* Zr3SiS8 (P-3m1): r2SCAN+D3(BJ) electronic density of states near the Fermi level (within about 0.4 eV) 0.134 states/eV per atom, G_H 24.45 GPa, isotropic Young's modulus in the Voigt–Reuss–Hill (VRH) scheme 60.57 GPa, C11 146.5 GPa, C12 33.21 GPa, C13 11.35 GPa
* Sc3Pt2Ga3 (P-62m), (10-10) face, 18.3 Å thick film: optB88-vdW workfunction 3.97 eV